Computed values

HSE predicts that SmNbO4 (C2/c) has a formation energy of -3.27 eV per atom.

HSE predicts that AlTeI (P21/c, No. 14) has a formation energy of -0.70 eV per atom.

r²SCAN predicts that Al7Ta16AsO48 (Fmmm, No. 69) has a formation energy of -2.97 eV per atom.

r²SCAN gives BaMgO2 (Cmcm, No. 63) a formation energy of -2.81 eV per atom.

HSE06+D3 predicts that stannite CuZn2InS4 (I-42m) has a formation energy of -0.79 eV per atom.

r²SCAN gives HgAu2SiSe2S2 (C2) a formation energy of -0.28 eV per atom.

r2SCAN+rVV10 gives Zr3TiO8 (I-42m, No. 121) a formation energy of -3.68 eV per atom.

r2SCAN+rVV10 gives SrMgF4 (Cmc21) a formation energy of -4.08 eV per atom.

r²SCAN predicts that CrTi15N16 (Im-3m, No. 229) has a formation energy of -1.86 eV per atom.

r²SCAN predicts that La3Ta2N6 (I4/mmm, No. 139) has a formation energy of -1.64 eV per atom.

r²SCAN predicts that La2Ni4ZnSb3 (P-4m2, No. 115) has a formation energy of -0.71 eV per atom.

r2SCAN+rVV10 gives LiMgN (Pnma, No. 62) a formation energy of -0.81 eV per atom.

r2SCAN+rVV10 predicts that La5AgTe4 (Immm, No. 71) has a formation energy of -1.49 eV per atom.

r²SCAN gives NdCo2P2 (I4/mmm) a formation energy of -0.99 eV per atom.

r2SCAN+rVV10 predicts that orthorhombic polyethylene (CH2) has a formation energy of -0.18 eV per atom.

GGA-PBEsol gives Ta2CrB2 (P4/mbm, No. 127) a formation energy of -0.75 eV per atom.